1. amorphous In2O3, In atom (neighbours O at 2.10, 2.18, 2.22 and 2.32 Å; H at 1.78 Å; nearest metal In at 3.27 Å; 1.77 Å from the defect) at an O vacancy holding one H (charge +1; as H on metal; the missing O was bonded to 4 In; nearest metals In at 1.8 Å, In at 2.6 Å, In at 2.6 Å, In at 3.6 Å and In at 3.6 Å): HSE06 ΔSCF on r2SCAN geometries (remark: not checked against measurements; a learned potential made the glass; includes a lasting rearrangement of the glass; without the cell's charged background, about 0.2 eV higher per unit of positive charge) core-electron binding energy shift ΔCEBE of In 3d from the In mean in the defect-free film 0.03 eV
2. a-InGaZnO (In:Ga:Zn = 1:1:2), In atom (with a share of the trapped electrons; neighbours O at 2.16, 2.19, 2.30, 2.56 and 2.57 Å; nearest metal Zn at 2.77 Å; 2.01 Å from the defect) at an O vacancy (charge 0; the missing O was bonded to 2 In and 2 Zn; nearest metals Zn at 1.7 Å, In at 2.0 Å, In at 2.1 Å, Zn at 2.4 Å and In at 3.2 Å): LAK ΔSCF on r2SCAN geometries (remark: not checked against measurements; a learned potential made the glass) core-electron binding energy shift ΔCEBE of In 3d from the In mean in the defect-free film -0.16 eV
3. a-InGaZnO (In:Ga:Zn = 5:1:6), In atom (neighbours O at 2.06, 2.06, 2.14, 2.15 and 2.18 Å; nearest metal Zn at 3.18 Å; 2.43 Å from the defect) at interstitial H (charge +1; as a hydroxyl; nearest metals Zn at 2.3 Å, In at 2.4 Å, In at 2.5 Å, Zn at 2.6 Å and In at 3.0 Å): r2SCAN ΔSCF (remark: not checked against measurements; a learned potential made the glass; without the cell's charged background, about 0.2 eV higher per unit of positive charge) core-electron binding energy shift ΔCEBE of In 3d from the In mean in the defect-free film 0.12 eV
4. amorphous InZnO_x (In/Zn = 5/1), In atom (with a share of the trapped electrons; neighbours O at 2.04, 2.06, 2.08 and 2.13 Å; nearest metal In at 3.02 Å; 2.73 Å from the defect) at an O vacancy (charge 0; the missing O was bonded to 3 In and 1 Zn; nearest metals In at 1.8 Å, Zn at 2.4 Å, In at 2.6 Å, In at 2.7 Å and In at 3.0 Å): LAK ΔSCF on r2SCAN geometries (remark: not checked against measurements; a learned potential made the glass; it may ionize in a larger cell) core-electron binding energy shift ΔCEBE of In 3d from the In mean in the defect-free film 0.31 eV
5. a-InGaZnO (In:Ga:Zn = 10:1:1), In atom (neighbours O at 2.13, 2.19, 2.20, 2.23 and 2.26 Å; H at 1.92 Å; nearest metal In at 3.22 Å; 1.92 Å from the defect) at an O vacancy holding one H (charge +1; as H on metal; the missing O was bonded to 2 In, 1 Ga and 1 Zn; nearest metals In at 2.1 Å, Zn at 2.2 Å, In at 2.2 Å, Ga at 2.4 Å and In at 3.6 Å): HSE06 ΔSCF on r2SCAN geometries (remark: not checked against measurements; a learned potential made the glass; without the cell's charged background, about 0.2 eV higher per unit of positive charge) core-electron binding energy shift ΔCEBE of In 3d from the In mean in the defect-free film 0.28 eV
6. non-crystalline InGaZnO<sub>4</sub>, In atom (neighbours O at 2.04, 2.07, 2.12, 2.20 and 2.33 Å; nearest metal Zn at 3.24 Å), undefected host, quenched structure no. 6: r2SCAN ΔSCF (remark: not checked against measurements; a learned potential made the glass) core-electron binding energy shift ΔCEBE of In 3d from the In mean in the defect-free film -0.30 eV
7. amorphous In-Ga-Zn oxide (In:Ga:Zn = 2:1:2), In atom (with a share of the trapped electrons; neighbours O at 2.02, 2.08, 2.13 and 2.44 Å; nearest metal Zn at 2.72 Å; 2.02 Å from the defect) at an O vacancy (charge 0; the missing O was bonded to 1 In and 3 Zn; nearest metals Zn at 1.5 Å, Zn at 1.6 Å, In at 2.0 Å, Zn at 3.1 Å and Ga at 3.6 Å): LAK ΔSCF on r2SCAN geometries (remark: not checked against measurements; a learned potential made the glass) core-electron binding energy shift ΔCEBE of In 3d from the In mean in the defect-free film -0.21 eV
8. a-InGaZnO (In:Ga:Zn = 3:1:2), In atom (with a share of the trapped electrons; neighbours O at 2.15, 2.27, 2.29 and 2.35 Å; nearest metal Zn at 2.70 Å; 1.93 Å from the defect) at an O vacancy (charge 0; the missing O was bonded to 3 In and 1 Zn; nearest metals Zn at 1.6 Å, In at 1.9 Å, In at 2.5 Å, In at 2.9 Å and In at 3.1 Å): LAK ΔSCF on r2SCAN geometries (remark: not checked against measurements; a learned potential made the glass; it may ionize in a larger cell) core-electron binding energy shift ΔCEBE of In 3d from the In mean in the defect-free film -0.50 eV
9. amorphous In<sub>2</sub>O<sub>3</sub> capped with amorphous HfO<sub>2</sub>, In atom (bonded to 6 O at 2.09 to 2.38 Å; 5.1 Å into the amorphous In2O3 from the interface) in a stack: r2SCAN ΔSCF on HSE06 geometries (remark: atoms' shifts narrowly missed their lab check; one small model of the interface) In 3d core-level shift with respect to the mean binding energy in the a-In<sub>2</sub>O<sub>3</sub> interior -0.29 eV
10. amorphous InGaO_x (In/Ga = 3/1), In atom (neighbours O at 2.06, 2.11, 2.16, 2.25 and 2.32 Å; H at 1.89 Å; nearest metal In at 3.26 Å; 1.89 Å from the defect) at interstitial H (charge -1; as H on metal; nearest metals In at 1.9 Å, In at 2.0 Å, Ga at 3.0 Å, In at 3.1 Å and In at 3.4 Å): HSE06 ΔSCF on r2SCAN geometries (remark: not checked against measurements; a learned potential made the glass; usually not the lowest form at this charge; includes a lasting rearrangement of the glass; without the cell's charged background, about 0.2 eV higher per unit of positive charge) core-electron binding energy shift ΔCEBE of In 3d from the In mean in the defect-free film -0.53 eV
11. a-InGaZnO (In:Ga:Zn = 5:1:3), In atom (neighbours O at 2.04, 2.20, 2.21, 2.35 and 2.43 Å; H at 1.89 Å; nearest metal Zn at 3.18 Å; 1.89 Å from the defect) at an O vacancy holding one H (charge +1; as H on metal; the missing O was bonded to 3 In and 1 Zn; nearest metals Zn at 1.6 Å, In at 2.1 Å, In at 2.6 Å, Zn at 3.0 Å and In at 3.0 Å): LAK ΔSCF on r2SCAN geometries (remark: not checked against measurements; a learned potential made the glass; without the cell's charged background, about 0.2 eV higher per unit of positive charge) core-electron binding energy shift ΔCEBE of In 3d from the In mean in the defect-free film 0.20 eV
12. a-InGaZnO (In:Ga:Zn = 2:3:1), In atom (with a share of the trapped electrons; neighbours O at 2.13, 2.21, 2.22 and 2.42 Å; nearest metal Ga at 2.69 Å; 2.03 Å from the defect) at an O vacancy (charge 0; the missing O was bonded to 1 In, 1 Ga and 1 Zn; nearest metals Ga at 1.4 Å, Zn at 2.0 Å, In at 2.0 Å, In at 3.3 Å and Zn at 3.4 Å): r2SCAN ΔSCF (remark: not checked against measurements; a learned potential made the glass) core-electron binding energy shift ΔCEBE of In 3d from the In mean in the defect-free film -0.31 eV